{"compound": "ZrSiO4", "space_group": "I41/amd", "system": "Cr on Zr's site", "method": "HSE06", "remark": "this method missed its lab check on levels", "zero-phonon line (ZPL) for hole capture at q = -2 [eV]": 4.37, "dFC (hole capture, initial charge state -2) [eV]": 1.50, "mean phonon energy ħω for hole capture at q = -2 [meV]": 61, "Huang–Rhys factor S (lower bound, hole capture, q = -2)": 24.4, "classical nonradiative hole-trapping barrier (defect charge -2 before capture) [eV]": 1.38, "emission maximum assuming radiative hole capture by a center of charge -2 [eV]": 2.87}